Calculated properties

a-SiO2 (4.1 OH/nm²), N atom (in a molecule with no bond to the surface; bonded to H and 2 C; accepting an H bond from O) of intact adsorbed HNEtMe, surface coverage 0.69 nm⁻² by r2SCAN ΔSCF on r2SCAN+rVV10 geometries (remark: its lab check passed, but had no case like this; one small patch, and a learned potential made the glass; the surface is metastable, as it has a lower form; at best metastable, as a reacted form is lower) => BE(N 1s) relative to E_vac of the surface prior to adsorption (single-line experimental calibration) 405.30 eV
bromellite (BeO), sodium interstitial (Na_i), minimum-energy geometry along the jump path by HSE06 (remark: not checked against measurements) => lowest principal value of the force dipole tensor at defect charge q = +1, Fermi level at the top of the valence band (positive when it dilates the crystal) 15.2 eV, intermediate principal value of the elastic dipole tensor (positive = expansive) for charge state +1, Fermi level at the VBM 15.6 eV, largest principal value of the elastic dipole tensor in charge state +1 with the Fermi level at the VBM (positive for lattice expansion) 29.9 eV
HfO2/SiO2 on Si0.75Ge0.25(001) strained to Si, Si atom (bonded to 3 Si at 2.35 to 2.39 Å; 2.1 Å from the defect's centre; 3.0 Å into the Si0.75Ge0.25 from the Si0.75Ge0.25/SiO2 interface at the channel's upper face) at a Si vacancy (charge -2; 1.7 Å into the Si0.75Ge0.25 from the Si0.75Ge0.25/SiO2 interface at the channel's upper face) in a stack by HSE06 (remark: one small model of the interface; the alloy is an ordered stand-in; atoms move off their sites) => IAO-derived net atomic charge q(Si) in the ground state -0.25 e
F-Si(110) surface with each top Si atom singly terminated, etch step F2(g) → F (on a further Si) + F (on the site's neighbour Si), with the surface's Si-Si parted (the first reaction of F2 near the Si-Si chain bond of (*Si)(*SiF)2SiF), cell area 1.25 nm² by transition-state theory on rev-vdW-DF2//r2SCAN+rVV10 (remark: r2SCAN+rVV10 missed its lab check on barriers; a lower path may exist; another bond may react more easily) => log10 of the forward rate per vacant site (s⁻¹) from the gas at a reactant partial pressure of 1 Torr and 25 °C 3.3, log10 of the forward rate per vacant site (s⁻¹) from the gas at a reactant partial pressure of 1 Torr and 250 °C 3.5, log10 of the forward rate per vacant site (s⁻¹) from the gas at a reactant partial pressure of 1 Torr and 600 °C 3.7, log10(k/s⁻¹) for barrier crossing from the adsorbed state at 25 °C 11.1